First-principles data

The reaction Mo(cht)(CO)3 → Mo(cht)(CO)2* + CO (Mo(cht)(CO)3 = tricarbonyl(cycloheptatriene)molybdenum) at a full inhibitor layer of acetic acid (bound by AcOH + NH2* → C2H3O2* + NH3; 4.3 per nm²), less one molecule per cell, on a-Si3N4 with 4.3 NH2/nm² and 4.3 NH/nm² (1.16 nm² surface unit cell, gas-phase pressure of 10 Pa) was studied in transition-state theory on HSE06-D3(BJ)//r2SCAN+rVV10 (remark: not checked against measurements; its edge-sharing tetrahedra may be unusually reactive; one patch of a glass that a learned potential made; the slab has a lower form; with estimated vibrations), where its log₁₀ of the net reaction rate per surface site (s⁻¹) at 150 °C, side reactions ignored equals -12.5, its log₁₀ of the net reaction rate per surface site (s⁻¹) at 250 °C, side reactions ignored equals -10.4 and its log₁₀ of the net reaction rate per surface site (s⁻¹) at 350 °C, side reactions ignored equals -8.9.

Within r2SCAN + Boltzmann transport with a constant mean free path, orthorhombic B1 Re3 (Cmcm) (at the r2SCAN equilibrium geometry, lattice constants ordered a < c < b) (remark: this method missed its lab check; so anisotropic that a polycrystal's value can lie far from the mean) is found to have an effective carrier density derived from the magnitude of the averaged Hall coefficient at 295 K of 4.94 ×10²² cm⁻³ and a μH(295 K) per nm of mean free path of 1.35 cm2/V·s.

Within ωB97M-V//ωB97X-D3(BJ), gaseous InMe2(NEtMe) (name: (ethylmethylamido)dimethylindium) (remark: not checked against measurements) is found to have a vertical ionisation energy (VIE) of 7.40 eV, an IE_ad of 6.87 eV, an EA (adiabatic) of 0.32 eV and an anion VDE of 1.12 eV.

Within HSE06 ΔSCF on r2SCAN+rVV10 geometries, a C atom (bonded to 3 H and C) of intact adsorbed butanal on monoclinic HfO2(-111) hydroxylated to 2.3 bridged and 2.3 terminal OH groups/nm² (adsorbed at a surface density of 0.76 × 10¹⁴ per cm²) (remark: not checked against measurements; a bond of the surface opens) is found to have a core-level C 1s binding-energy shift (relative to C bonded to 3 H and C in gaseous butanal) of -1.05 eV.

the gas-phase reaction NHNH → NHN + H was studied in PBE0-D3(BJ) (remark: not checked against measurements), where its enthalpy change for the reaction at 298 K equals 249.9 kJ/mol and its entropy of reaction at 298 K and 1 bar equals 121 J/(mol K).

cyclic C(C)CHCHCHCH adsorbed on the Rh(211) surface was studied in RPBE//rev-vdW-DF2 (remark: the same calculation in rev-vdW-DF2 missed its lab check), where its reaction energy of formation from gaseous CH4 and gaseous H2 equals 7.31 eV.

Within HSE06+rVV10 on r2SCAN+rVV10 geometries, single Re atom on suspended single-layer 1H-MoS2 with one V_S in the top face (remark: the same calculation in r2SCAN+rVV10 missed its lab check; a second code binds it more weakly; a lower state that displaces an atom of the sheet isn't counted) is found to have an E_sheet + E_free atom − E_sheet+atom at the most stable site of 4.71 eV.

Within one-shot HSE06 on r2SCAN+rVV10 orbitals and geometries, a vacuum-separated Hf0.5Zr0.5O2 (001) slab containing 6 cation planes and constructed from the tetragonal structure (space group P42/nmc) (orientation given for a 3.6 Å × 3.6 Å × 5.2 Å cell, alternating hafnium and zirconium planes, biaxial strain ε = -1.5%, bare surfaces) (remark: this method missed its lab check; the k-mesh can miss a band edge) is found to have an ionization energy from the bulk VBM averaged over both surfaces of 8.94 eV.

Within ωB97M-V//ωB97X-D3(BJ), the gas-phase dissociative ionization e⁻ + SiHEt2 → SiHEt + C2H5⁺ + 2 e⁻ (remark: not checked against measurements) is found to have a thermochemical threshold at 0 K of 10.43 eV.

Within r2SCAN+rVV10, Cu adatom on free-standing 1H-MoS2 monolayer with a MoS_6 vacancy, one Mo removed with all six nearest S (as adsorbed) (remark: this method missed its lab check) is found to have a distance from the sheet's mid-plane of 0.00 Å.

Within DFT-r2SCAN, an In atom (neighbours O at 2.11, 2.13, 2.14, 2.17 and 2.30 Å; nearest metal In at 3.19 Å; 4.36 Å from the defect) at an O vacancy (charge +1; the missing O was bonded to 2 In and 1 Ga; nearest metals In at 1.7 Å, Ga at 2.0 Å, In at 2.3 Å, In at 3.0 Å and In at 3.4 Å) in amorphous In-Ga-Zn-O (In:Ga:Zn = 3:1:1) (remark: not checked against measurements; a learned potential made the glass; it may ionize in a larger cell; this method's Ga and In couplings were 30 to 70% too small in two measured radicals; the isotropic part lacks core polarization; this form is never the stable one in HSE06) is found to have an isotropic ¹¹⁵In HFCC of 111 MHz, a smallest-magnitude principal value of the ¹¹⁵In hyperfine tensor of 109 MHz, a middle eigenvalue of the In-115 hyperfine matrix (ordered by magnitude) of 109 MHz and a strongest principal hyperfine coupling to the indium-115 nucleus of 116 MHz.

Within ωB97M-V//ωB97X-D3(BJ), gaseous La(OH) (name: hydroxolanthanum) is found to have a La 5d component of the MO hosting the attached electron after geometry relaxation of the anion of 91 %, an excess-electron MO fraction outside the free atoms' occupied AO shells (optimized anion) of 6 % and an RMS radius of the excess-electron orbital in the relaxed anion of 2.0 Å.

An ordered monolayer of the alkene C12H7F17 (Si-H* + R-CH=CH2 → Si-CH2CH2R*, R = 1H,1H,2H,2H-perfluorodecyl) on Si(111), with one H on each top Si atom was studied in rev-vdW-DF2 (remark: this kind of calculation missed its lab check), where its surface coverage that minimizes the energy per molecule (out of 2.23, 2.61 and 3.13) equals 3.13 molecules/nm².

Within DFT-HSE06, N_Se in free-standing puckered monolayer SnSe (remark: one charge is never the lowest in HSE06 (negative U); such values missed their lab check) is found to have a (+/0) CTL above the VBM of 0.42 eV, a (+/0) CTL below the CBM of 1.18 eV, a (+1/0) transition level referenced to vacuum of -4.36 eV, a (0/−) CTL above the VBM of 0.33 eV, a (0/−) CTL below the CBM of 1.27 eV and a (0/-1) transition level referenced to vacuum of -4.45 eV.

Within r2SCAN+rVV10, the etch reaction LaF3(s) + 3 C2H6(g) → La(C2H5)3(g) + 3 HF(g) of bulk LaF3 (P-3c1) is found to have a ΔE_rxn per atom removed (overall reaction) of 12.91 eV.

Within harmonic transition-state theory on rev-vdW-DF2, the splitting of surface-bound SiH3N(CH3)2 into adsorbed SiH2N(CH3)2 and one hydrogen adatom on the silicon-terminated (112) face of tetragonal MoSi2 precovered with 12.1 oxygen atoms per square nanometer (1.24 nm² of surface per periodic cell) (remark: this method missed its lab check on clean surfaces' barriers; the layer has a lower arrangement that the search missed; the surface itself rearranges; may include a further rebuilding of the surface; any barrier to entering the layer is left out; may be too fast, as any rise to the separated fragments isn't counted) is found to have a log10 γ (reaction probability per gas-phase collision with the surface, no blocking by the layer, 300 °C) of -5.1.